First-principles data

- bare Cu(100), surface Cu atom (bonded to 8 Cu, and to 2 C of the adsorbate; level with the adsorbate-free surface's top heavy atom; one of 2 alike) beside intact adsorbed aniline, coverage 0.99 per nm²: r2SCAN ΔSCF on r2SCAN+rVV10 geometries (remark: its lab check passed, but had no case like this) Cu 2p3/2 binding energy (referenced to the Fermi level, calibrated to one measured line) 932.78 eV, ΔBE(Cu 2p3/2) vs. the substrate peak -0.02 eV, Cu 2p3/2 CLS in the initial-state approximation, relative to the substrate peak -0.20 eV, final-state term of ΔE_B(Cu 2p3/2) relative to the substrate peak 0.18 eV